Task: estimate the LDA result for wurtzite CaO alloyed with Zn, 8 Zn for Ca in 16 formula units (quasi-random site occupation (one cell), zero-stress geometry) (remark: not checked against measurements; the wurtzite cell's phonons weren't tested).
Answer: energy relative to the rock-salt phase 44.5 meV per formula unit